AlY4Zn5 (space group Amm2) | r2SCAN meta-GGA | theoretical bandgap 0.00 eV
Ag2HgSnS3Te (space group Cm), (010) surface, 8.2 Å film | HSE06 hybrid DFT | theoretical bandgap 2.15 eV
La2PPd6, (0001)-oriented slab, thickness ≈ 11 Å, indices referred to the ordered cell | WC | theoretical bandgap 0.00 eV
Mg3Zr4 (space group P63/m) | r2SCAN+rVV10 | theoretical bandgap 0.00 eV